compound	case	method	remark	result
low-density a-InGaZnO4 model with ρ = 5.24 g·cm⁻³	O atom (bonded to 2 In, 1 Ga and 1 Zn at 1.91 to 2.25 Å), defect-free, quenched sample 6	r2SCAN meta-GGA	such values missed their lab check; a learned potential made the glass	oxygen-17 quadrupolar coupling C_Q 2.45 MHz; EFG asymmetry parameter η 0.60
a-InGaZnO (In:Ga:Zn = 2:3:1)	O atom (bonded to 2 In and 1 Ga; 2.26 Å from the defect) at an O vacancy (charge +2; the missing O was bonded to 2 In, 1 Ga and 1 Zn; nearest metals Ga at 1.7 Å, Zn at 2.1 Å, In at 2.4 Å, In at 2.5 Å and In at 3.5 Å)	r2SCAN meta-GGA	such values missed their lab check; a learned potential made the glass; includes a lasting rearrangement of the glass	oxygen-17 quadrupolar coupling C_Q 5.79 MHz; EFG asymmetry parameter η 0.27
a-InGaZnO (In:Ga:Zn = 4:1:1)	O atom (neighbours In at 2.07 Å (which has 5 O), In at 2.10 Å (5 O), In at 2.12 Å (4 O), In at 2.53 Å (6 O); 2.79 Å from the defect) at an O vacancy holding two H (charge 0; as two H on metals; the missing O was bonded to 4 In; nearest metals In at 2.2 Å, In at 2.2 Å, In at 2.2 Å, In at 2.3 Å and In at 3.7 Å)	HSE06 on r2SCAN geometries	such values missed their lab check; a learned potential made the glass; includes a lasting rearrangement of the glass	oxygen-17 quadrupolar coupling C_Q 2.90 MHz; EFG asymmetry parameter η 0.64
a-InGaZnO (In:Ga:Zn = 4:2:3)	O atom (bonded to 1 In and 2 Zn; 3.96 Å from the defect) at an O vacancy (charge 0; the missing O was bonded to 1 In, 1 Ga and 1 Zn; nearest metals Ga at 1.6 Å, Zn at 1.7 Å, In at 2.3 Å, In at 3.0 Å and Zn at 3.1 Å)	r2SCAN meta-GGA	such values missed their lab check; a learned potential made the glass	oxygen-17 quadrupolar coupling C_Q -3.24 MHz; EFG asymmetry parameter η 0.87
a-InGaZnO (In:Ga:Zn = 1:1:2)	O atom (bonded to 1 Ga and 3 Zn at 1.85 to 2.24 Å), defect-free, quenched sample 6	r2SCAN meta-GGA	such values missed their lab check; a learned potential made the glass	oxygen-17 quadrupolar coupling C_Q -2.79 MHz; EFG asymmetry parameter η 0.78
amorphous gallium zinc oxide with an atomic Ga:Zn ratio of 1:2	O atom (bonded to 1 Ga and 3 Zn; 3.58 Å from the defect) at an O vacancy holding one H (charge +1; as H on metal; the missing O was bonded to 4 Zn; nearest metals Zn at 1.8 Å, Zn at 2.0 Å, Zn at 2.5 Å, Zn at 3.0 Å and Ga at 3.0 Å)	LAK on r2SCAN geometries	such values missed their lab check; a learned potential made the glass	oxygen-17 quadrupolar coupling C_Q -2.91 MHz
amorphous gallium zinc oxide with an atomic Ga:Zn ratio of 1:1	O atom (bonded to 3 Ga; 2.78 Å from the defect) at interstitial H (charge -1; as a hydroxyl; nearest metals Ga at 2.5 Å, Ga at 2.5 Å, Zn at 2.5 Å, Zn at 2.6 Å and Zn at 2.8 Å)	LAK on r2SCAN geometries	such values missed their lab check; a learned potential made the glass; metals trap two of the electrons, and in HSE06 such forms are almost never as stable as charge +1	oxygen-17 quadrupolar coupling C_Q 4.97 MHz
amorphous In-Ga-Zn oxide (In:Ga:Zn = 2:1:1)	O atom (neighbours Zn at 1.99 Å (which has 4 O), In at 2.07 Å (5 O), In at 2.24 Å (6 O); 2.63 Å from the defect) at interstitial H (charge -1; as H on metal; nearest metals In at 1.7 Å, In at 2.1 Å, Zn at 2.5 Å, In at 3.2 Å and In at 3.4 Å)	LAK on r2SCAN geometries	such values missed their lab check; a learned potential made the glass; usually not the lowest form at this charge; includes a lasting rearrangement of the glass	oxygen-17 quadrupolar coupling C_Q -2.51 MHz; EFG asymmetry parameter η 0.86
amorphous indium gallium oxide with an atomic In:Ga ratio of 1:1	O atom (neighbours Ga at 1.90 Å (which has 4 O), Ga at 1.96 Å (4 O), In at 2.27 Å (5 O), In at 2.32 Å (5 O); 2.5 Å from the defect) at an O vacancy (charge +2; the missing O was bonded to 1 In and 2 Ga; nearest metals In at 2.1 Å, Ga at 2.2 Å, Ga at 2.3 Å, Ga at 2.7 Å and Ga at 3.2 Å)	r2SCAN meta-GGA	such values missed their lab check; a learned potential made the glass; includes a lasting rearrangement of the glass; the sign means little, as η is near 1	oxygen-17 quadrupolar coupling C_Q -1.85 MHz; EFG asymmetry parameter η 0.90
amorphous gallium zinc oxide with an atomic Ga:Zn ratio of 5:1	O atom (bonded to 2 Ga and 2 Zn at 1.90 to 2.12 Å), defect-free, quenched sample 1	HSE06 on r2SCAN geometries	such values missed their lab check; a learned potential made the glass	oxygen-17 quadrupolar coupling C_Q 2.54 MHz
amorphous indium zinc oxide with an atomic In:Zn ratio of 1:3	O atom (bonded to 4 Zn; 2.84 Å from the defect) at an O vacancy holding two H (charge 0; as two H on metals; the missing O was bonded to 1 In and 3 Zn; nearest metals Zn at 1.9 Å, Zn at 2.1 Å, Zn at 2.2 Å, In at 2.3 Å and Zn at 3.0 Å)	r2SCAN meta-GGA	such values missed their lab check; a learned potential made the glass	oxygen-17 quadrupolar coupling C_Q 2.26 MHz; EFG asymmetry parameter η 0.41
a-InGaZnO (In:Ga:Zn = 1:3:2)	O atom (bonded to 2 Ga and 1 Zn; 3.87 Å from the defect) at interstitial H (charge -1; as a hydroxyl; nearest metals Zn at 2.5 Å, In at 2.7 Å, Ga at 2.8 Å, In at 2.8 Å and In at 3.0 Å)	HSE06 on r2SCAN geometries	such values missed their lab check; a learned potential made the glass; metals trap two of the electrons, and in HSE06 such forms are almost never as stable as charge +1; includes a lasting rearrangement of the glass	oxygen-17 quadrupolar coupling C_Q 5.53 MHz